bare diamond(100), with symmetric dimers (2×1), O atom (bonded to Mo) of intact adsorbed MoO2Cl2, adsorption density 0.99 nm⁻² by r2SCAN+rVV10 (remark: partly dissociated, with a bond stretched by over 18%) → O–Mo bond length 1.66 Å, height above the topmost non-hydrogen atom of the adsorbate-free surface 2.7 Å